Calculated properties

Task: estimate the r2SCAN, from the Fermi surface result for KBa3Ti2Ta2O12 in P-4m2.
Answer: mean plasma frequency 2.47 eV

Q: What does r2SCAN, from the Fermi surface give for tetragonal CsPd$_{2}$P$_{2}$ in I4/mmm?
A: The mean plasma frequency is 4.76 eV.

Task: estimate the r2SCAN, from the Fermi surface result for ScTaB4 in P6/mmm.
Answer: mean plasma frequency 4.57 eV

Task: estimate the r2SCAN, from the Fermi surface result for trigonal Ag$_{3}$Zn$_{5}$Al$_{3}$ in P3m1.
Answer: mean plasma frequency 6.13 eV

Task: estimate the r2SCAN, from the Fermi surface result for Ni2TiTe2 in Pmma.
Answer: mean plasma frequency 2.62 eV

Q: What does r2SCAN, from the Fermi surface give for orthorhombic Sc$_{3}$TiN$_{4}$ in Cmmm?
A: The mean plasma frequency is 4.76 eV.

Task: estimate the r2SCAN+rVV10, from the Fermi surface result for orthorhombic LiTb$_{2}$Ir$_{2}$ in Immm.
Answer: mean plasma frequency 4.24 eV

Task: estimate the r2SCAN+rVV10, from the Fermi surface result for MoO2F in P3121.
Answer: mean plasma frequency 4.02 eV

Q: What does r2SCAN, from the Fermi surface give for rhombohedral MgWC$_{2}$ in R$\bar{3}$m?
A: The mean plasma frequency is 4.12 eV.

Task: estimate the r2SCAN+rVV10, from the Fermi surface result for hexagonal BiPd$_{3}$Te$_{2}$ in P6$_{3}$/mmc.
Answer: mean plasma frequency 5.07 eV

Task: estimate the r2SCAN, from the Fermi surface result for B2 W$_{0.5}$Mo$_{0.5}$.
Answer: mean plasma frequency 7.28 eV

Task: estimate the r2SCAN+rVV10, from the Fermi surface result for PtTe6 in R-3.
Answer: mean plasma frequency 5.60 eV

Q: What does r2SCAN+rVV10, from the Fermi surface give for orthorhombic Fr$_{4}$Pd in Cmcm?
A: The mean plasma frequency is 2.17 eV.

Task: estimate the r2SCAN, from the Fermi surface result for tetragonal Cu$_{3}$Ga$_{5}$Al$_{3}$ in I4mm.
Answer: mean plasma frequency 6.91 eV

Task: estimate the PBEsol, from the Fermi surface result for tetragonal Pb$_{5}$InTe$_{4}$ in I4/mmm.
Answer: mean plasma frequency 4.35 eV

Q: What does r2SCAN, from the Fermi surface give for orthorhombic Sc$_{3}$ZrN$_{4}$ in Cmmm?
A: The mean plasma frequency is 5.07 eV.

Q: What does r2SCAN+rVV10, from the Fermi surface give for tetragonal CsAu$_{9}$Ga$_{16}$ in P4/mmm?
A: The mean plasma frequency is 4.96 eV.

Task: estimate the r2SCAN, from the Fermi surface result for hexagonal Fe$_{9}$Ga$_{2}$Ge$_{3}$Te$_{8}$ in P$\bar{6}$m2.
Answer: mean plasma frequency 2.57 eV

Task: estimate the r2SCAN, from the Fermi surface result for hexagonal InTiS$_{2}$ in P6$_{3}$/mmc.
Answer: mean plasma frequency 4.08 eV

Task: estimate the r2SCAN, from the Fermi surface result for orthorhombic Ti$_{3}$Mo in Immm.
Answer: mean plasma frequency 4.29 eV

Task: estimate the r2SCAN, from the Fermi surface result for cubic Y$_{4}$SbTe$_{3}$ in Pm$\bar{3}$m.
Answer: mean plasma frequency 4.93 eV

Task: estimate the r2SCAN, from the Fermi surface result for cubic NbF$_{3}$ in Pm$\bar{3}$m.
Answer: mean plasma frequency 2.71 eV

Task: estimate the r2SCAN, from the Fermi surface result for hexagonal V$_{2}$SiAs in P$\bar{6}$m2.
Answer: mean plasma frequency 2.13 eV

Task: estimate the r2SCAN, from the Fermi surface result for hexagonal TaWC$_{2}$ in P$\bar{6}$m2.
Answer: mean plasma frequency 4.54 eV

Task: estimate the r2SCAN, from the Fermi surface result for LiY2Mg2AlB12 in Pnma.
Answer: mean plasma frequency 3.04 eV

Q: What does r2SCAN+rVV10, from the Fermi surface give for trigonal Ba$_{6}$PdPt$_{2}$ in P$\bar{3}$m1?
A: The mean plasma frequency is 2.37 eV.

Task: estimate the r2SCAN, from the Fermi surface result for cubic BaInNb$_{2}$O$_{6}$ in Fm$\bar{3}$m.
Answer: mean plasma frequency 3.79 eV

Q: What does r2SCAN, from the Fermi surface give for CuZn3C2 in P3m1?
A: The mean plasma frequency is 6.14 eV.

Task: estimate the r2SCAN, from the Fermi surface result for Cu3GaTe4 in Pmn21.
Answer: mean plasma frequency 3.06 eV

Q: What does r2SCAN, from the Fermi surface give for Ta2Tl2CS2 in R-3m?
A: The mean plasma frequency is 5.54 eV.

Q: What does r2SCAN, from the Fermi surface give for monoclinic Lu$_{2}$Sc$_{4}$SiS$_{5}$ in C2/m?
A: The mean plasma frequency is 4.59 eV.

Q: What does r2SCAN, from the Fermi surface give for rhombohedral AuGe$_{5}$Te$_{4}$ in R$\bar{3}$m?
A: The mean plasma frequency is 4.88 eV.